Calculated properties

* gaseous SnCl2(NEtMe), name: dichloro(ethylmethylamido)tin: binary-encounter-Bethe (BEB) theory on Hartree-Fock orbitals with an ωB97M-V threshold (remark: this method missed its lab check) peak electron-impact TICS 19.9 Å²
* gaseous GeMe3Br, name: bromotrimethylgermane: binary-encounter-Bethe (BEB) theory on Hartree-Fock orbitals with an ωB97M-V threshold (remark: this method missed its lab check) peak electron-impact TICS 16.3 Å²
* gaseous ScCl3(AsH3), name: (arsine)trichloroscandium: binary-encounter-Bethe (BEB) theory on G0W0 levels//ωB97X-D3(BJ) (remark: not checked against measurements) peak electron-impact TICS 19.0 Å², E(σ_max) for electron-impact ionization 66 eV
* gaseous VO(OH)2, name: dihydroxooxovanadium: binary-encounter-Bethe (BEB) theory on G0W0 levels//ωB97X-D3(BJ) (remark: not checked against measurements) peak electron-impact TICS 9.21 Å², E(σ_max) for electron-impact ionization 95 eV
* gaseous AsMe2(OtBu), name: (tert-butoxy)dimethylarsine: binary-encounter-Bethe (BEB) theory on Hartree-Fock orbitals with an ωB97M-V threshold (remark: this method missed its lab check) peak electron-impact TICS 21.4 Å²
* gaseous PdCp2, name: bis(cyclopentadienyl)palladium: binary-encounter-Bethe (BEB) theory on Hartree-Fock orbitals with an ωB97M-V threshold (remark: not checked against measurements; a ground state's spin is unsure) peak electron-impact TICS 27.1 Å², E(σ_max) for electron-impact ionization 74 eV
* gaseous SnH2(OMe)2, name: dihydridodimethoxotin: binary-encounter-Bethe (BEB) theory on Hartree-Fock orbitals with an ωB97M-V threshold (remark: this method missed its lab check) peak electron-impact TICS 13.1 Å²
* gaseous SiMeF3, name: trifluoro(methyl)silane: binary-encounter-Bethe (BEB) theory on G0W0 levels//ωB97X-D3(BJ) (remark: this method missed its lab check) peak electron-impact TICS 8.38 Å²
* gaseous B(O)Me, name: methyloxoboron: binary-encounter-Bethe (BEB) theory on Hartree-Fock orbitals with an ωB97M-V threshold (remark: this method missed its lab check) peak electron-impact TICS 5.67 Å²
* gaseous SiCl(NH2), name: amidochlorosilicon: binary-encounter-Bethe (BEB) theory on G0W0 levels//ωB97X-D3(BJ) (remark: this method missed its lab check) peak electron-impact TICS 9.73 Å²
* gaseous BMe2(OH), name: hydroxydimethylborane: binary-encounter-Bethe (BEB) theory on G0W0 levels//ωB97X-D3(BJ) (remark: this method missed its lab check) peak electron-impact TICS 10.1 Å²
* gaseous ZnH(NiPr2), name: (diisopropylamido)hydridozinc: binary-encounter-Bethe (BEB) theory on Hartree-Fock orbitals with an ωB97M-V threshold (remark: this method missed its lab check) peak electron-impact TICS 21.1 Å²
* gaseous BMe3(AsH3), name: (arsine)trimethylboron: binary-encounter-Bethe (BEB) theory on G0W0 levels//ωB97X-D3(BJ) (remark: this method missed its lab check) peak electron-impact TICS 17.4 Å²
* gaseous Ge(OH)(Me-amd), name: (N,N'-dimethylacetamidinato)(hydroxo)germanium: binary-encounter-Bethe (BEB) theory on Hartree-Fock orbitals with an ωB97M-V threshold (remark: this method missed its lab check) peak electron-impact TICS 18.8 Å²
* gaseous In(hfac), name: (hexafluoroacetylacetonato)indium: binary-encounter-Bethe (BEB) theory on Hartree-Fock orbitals with an ωB97M-V threshold (remark: this method missed its lab check) peak electron-impact TICS 18.8 Å²
* gaseous Sn(OH)3, name: trihydroxotin: binary-encounter-Bethe (BEB) theory on Hartree-Fock orbitals with an ωB97M-V threshold (remark: this method missed its lab check) peak electron-impact TICS 8.47 Å²
* gaseous Al(AsH3), name: (arsine)aluminium: binary-encounter-Bethe (BEB) theory on Hartree-Fock orbitals with an ωB97M-V threshold (remark: this method missed its lab check) peak electron-impact TICS 11.0 Å²
* gaseous Co(allyl)(CO), name: (allyl)(carbonyl)cobalt: binary-encounter-Bethe (BEB) theory on G0W0 levels//ωB97X-D3(BJ) (remark: not checked against measurements) peak electron-impact TICS 15.5 Å², E(σ_max) for electron-impact ionization 85 eV
* gaseous Fe(C6H6)(C4H6), name: (benzene)(butadiene)iron: binary-encounter-Bethe (BEB) theory on Hartree-Fock orbitals with an ωB97M-V threshold (remark: not checked against measurements; its ionization threshold is unsure) peak electron-impact TICS 27.4 Å², E(σ_max) for electron-impact ionization 78 eV
* gaseous InMe3, name: trimethylindium (TMIn): binary-encounter-Bethe (BEB) theory on G0W0 levels//ωB97X-D3(BJ) (remark: this method missed its lab check) peak electron-impact TICS 14.7 Å²
* gaseous TiCpCl2, name: dichloro(cyclopentadienyl)titanium: binary-encounter-Bethe (BEB) theory on G0W0 levels//ωB97X-D3(BJ) (remark: not checked against measurements) peak electron-impact TICS 22.1 Å², E(σ_max) for electron-impact ionization 72 eV
* gaseous InH2(NMe3), name: dihydrido(trimethylamine)indium: binary-encounter-Bethe (BEB) theory on Hartree-Fock orbitals with an ωB97M-V threshold (remark: this method missed its lab check) peak electron-impact TICS 15.3 Å²
* gaseous Fe(CO)3(CNMe), name: tricarbonyl(methyl isocyanide)iron: binary-encounter-Bethe (BEB) theory on G0W0 levels//ωB97X-D3(BJ) (remark: not checked against measurements; a ground state's spin is unsure) peak electron-impact TICS 20.6 Å², E(σ_max) for electron-impact ionization 91 eV
* gaseous NbEtF4, name: ethyltetrafluoroniobium: binary-encounter-Bethe (BEB) theory on G0W0 levels//ωB97X-D3(BJ) (remark: not checked against measurements) peak electron-impact TICS 14.2 Å², E(σ_max) for electron-impact ionization 98 eV
* gaseous SeEtF, name: ethylfluoroselenium: binary-encounter-Bethe (BEB) theory on G0W0 levels//ωB97X-D3(BJ) (remark: this method missed its lab check) peak electron-impact TICS 11.0 Å²
* gaseous BCl(NH3), name: amminechloroboron: binary-encounter-Bethe (BEB) theory on G0W0 levels//ωB97X-D3(BJ) (remark: this method missed its lab check) peak electron-impact TICS 9.59 Å²
* gaseous TeCl2, name: tellurium dichloride: binary-encounter-Bethe (BEB) theory on G0W0 levels//ωB97X-D3(BJ) (remark: this method missed its lab check) peak electron-impact TICS 12.2 Å²
* gaseous As4, name: tetraarsenic: binary-encounter-Bethe (BEB) theory on Hartree-Fock orbitals with an ωB97M-V threshold (remark: this method missed its lab check) peak electron-impact TICS 16.9 Å²
* gaseous ZrF4(OH2), name: aquatetrafluorozirconium: binary-encounter-Bethe (BEB) theory on G0W0 levels//ωB97X-D3(BJ) (remark: not checked against measurements) peak electron-impact TICS 10.9 Å², E(σ_max) for electron-impact ionization 110 eV
* gaseous BH2(NCO), name: (isocyanato)borane: binary-encounter-Bethe (BEB) theory on Hartree-Fock orbitals with an ωB97M-V threshold (remark: this method missed its lab check) peak electron-impact TICS 6.42 Å²
* gaseous Mn(OH), name: hydroxomanganese: binary-encounter-Bethe (BEB) theory on G0W0 levels//ωB97X-D3(BJ) (remark: not checked against measurements) peak electron-impact TICS 6.31 Å², E(σ_max) for electron-impact ionization 83 eV
* gaseous WCp2H, name: bis(cyclopentadienyl)hydridotungsten: binary-encounter-Bethe (BEB) theory on G0W0 levels//ωB97X-D3(BJ) (remark: not checked against measurements) peak electron-impact TICS 32.8 Å², E(σ_max) for electron-impact ionization 66 eV